LDA run on triclinic C₁₂H₁₆Cl₄N₂O₆Pt (P-1), at 4 GPa finished: electron effective mass = 1.12 m_e
r2SCAN run on tetragonal CaTiO₃ (remark: doubtful) finished: electron effective mass = 0.87 m_e
sX-LDA run on trigonal H₂Mn₂O₃ (P-3m1) (remark: not the ground state) finished: electron effective mass = 0.36 m_e
vdW-DF2 run on hexagonal InB₂N₃ (P6₃/m), at 2 GPa finished: electron effective mass = 0.35 m_e